Ir [Fm-3m], free-standing 0.45 nm diameter [110] nanowire, 3 atoms per repeat, 300 K, current along the wire by r2SCAN (remark: not checked against measurements; the relaxation wasn't fully converged; magnetic here, unlike the bulk, perhaps spuriously; functionals differ widely on its moments; very sensitive to the Fermi level; a lower magnetic state may have been missed) => ballistic conductance G_b 2.44 G₀, ballistic conductance per unit cross-sectional area 1.20 ×10¹⁵ S/m², ballistic conductance per unit area relative to bulk 0.599, conductivity ratio σ/σ_bulk assuming equal, constant relaxation times 0.361, relative contribution of the majority spin channel to the total ballistic conductance 45 %